Simulation summary

## VCaO₂ (R3̄m), at T = 300 K
r2SCAN+U results
frequency below which phonons contribute 50% of κ_L: 131 cm^-1
frequency below which phonons contribute 90% of κ_L: 261 cm^-1

## CoMgSiO₄ olivine, at T = 300 K
r2SCAN+U results
κ_L ∥ a (within one 100 nm grain): 3.3 W m-1 K-1
phonon thermal conductivity in the b direction inside one 100 nm grain: 6.0 W m-1 K-1
lattice contribution to the thermal conductivity along c within one grain of size 100 nm: 5.9 W m-1 K-1

## La₂SrS₂F₄ (I4/mmm), at T = 300 K
r²SCAN results
κ_ph: 3.8 W m-1 K-1
isotopically pure lattice thermal conductivity: 3.8 W m-1 K-1
lattice contribution to the thermal conductivity with 100 nm grains: 2.8 W m-1 K-1
lattice thermal diffusivity: 1.8 mm²/s
C_V per unit volume: 2.09 MJ/(m³ K)
heat-capacity-weighted anharmonic linewidth (% of frequency): 4.1

## Mn3Ni (P63/mmc)
r²SCAN results
298 K rms displacement ⟨u_c²⟩^(1/2) of manganese atoms: 0.078 Å
u_rms of Mn perpendicular to c at 298 K: 0.077 Å
298 K rms displacement ⟨u_c²⟩^(1/2) of nickel atoms: 0.074 Å
u_rms of Ni perpendicular to c at 298 K: 0.075 Å

## Hg2ZnTe3 (Cc)
r2SCAN+rVV10 results
cell volume per atom: 32.3 A^3/atom

## ordered Cd₀.₂Zn₀.₈Te (P3m1)
HSE06 with spin–orbit coupling results
intrinsic Seebeck coefficient at 900 K with DOS scattering: -794 μV/K

## monoclinic TiLi₂O₃
r²SCAN results
specific heat at constant volume at 298 K: 1.01 kJ/(kg K)

## YCaAsSe (R3m)
r2SCAN+rVV10 and r2SCAN results
remark: signs depend on the cell's orientation
d15: -2.3 pC/N
d22: 0.5 pC/N
d31: -0.3 pC/N
d33: 0.8 pC/N

## VO₅As (P2₁/c), at T = 600 K
r2SCAN+rVV10 results
median phonon mean free path for heat conduction: 13 nm
median group velocity v_g of the heat carriers: 2.8 km s⁻¹
median heat-carrier lifetime: 3.7 ps

## GaNiBi₂O₆ (R3)
r2SCAN+U and HSE06 results
C15: -4.7 GPa

## Ti₃Na₂Cl₈ (C2/m), at T = 300 K
r2SCAN+U results
3rd-order/2nd-order force ratio in percent for thermal displacements with classical statistics: 25
percent 4-phonon contribution to τ⁻¹ of heat-carrying phonons: 10
Wigner coherence term as a percentage of total κ_L: 14

## LaNi2Si (R-3m)
r²SCAN results
relative increase in electrical resistivity with temperature at 300 K: 0.36 % per K
ρ(77 K): 2.7 μΩ cm
electrical resistivity ρ at 300 K of a 8 nm wire oriented along the most favourable of the three axes: 21 μΩ cm
current-weighted MFP at 300 K: 7.6 nm
Drude scattering time τ at 300 K: 12 fs
electronic thermal conductivity from the Wiedemann–Franz law at 300 K: 45 W m-1 K-1